Computed values

Hf<sub>2</sub>OsZn [#123] by r2SCAN -> work of adhesion to sapphire(0001) by r2SCAN 2.92 J/m²
TaMoNiB<sub>2</sub> [#44], partner: sapphire(0001) by r2SCAN -> work of adhesion to sapphire(0001) by r2SCAN 2.83 J/m², wetting ratio with sapphire(0001) by r2SCAN 0.34
TiMoB<sub>4</sub> [#191], partner: sapphire(0001) by r2SCAN -> work of adhesion to sapphire(0001) by r2SCAN 0.76 J/m², wetting ratio with sapphire(0001) by r2SCAN 0.19, energy of the interface with sapphire(0001) by r2SCAN 3.10 J/m²
anti-CdI2-type tantalum hemicarbide, partner: sapphire(0001), face: (1 1 0) by r2SCAN -> work of adhesion to sapphire(0001) by r2SCAN 1.81 J/m², wetting ratio with sapphire(0001) by r2SCAN 0.24, energy of the interface with sapphire(0001) by r2SCAN 3.82 J/m²